Computed values

crystal, symmetry, method, V/N [Å3/atom]
tetragonal Sn₂PdMgBa, "I4̄m2, tetragonal", DFT-r2SCAN, 26.6
monoclinic ThPbCs₂S₄, "P2/m, monoclinic", r2SCAN+rVV10, 31.7
tetragonal In₃Pt₁₂Mo, "P4/mmm, tetragonal", DFT-r2SCAN, 15.9
triclinic C₂₆H₂₄Cl₆Ga₂P₂, "P1̄, triclinic", r2SCAN+rVV10, 12.3
rhombohedral HgLi₄Sb₂, "R3̄m, rhombohedral", r2SCAN+rVV10, 25.6
hexagonal Ga₂Rh₃Y, "P6/mmm, hexagonal", DFT-r2SCAN, 16.8
cubic Ir₇Nb, "Fm3̄m, cubic", DFT-r2SCAN, 14.5
NaPdPu2S4, Cmcm, DFT-r2SCAN, 22.8